We ran WC on Fe3CoPt4 (space group P4/mmm) (remark: doubtful: it includes the strain energy of another functional's geometry) and found that its formation energy is -0.2 eV atom⁻¹.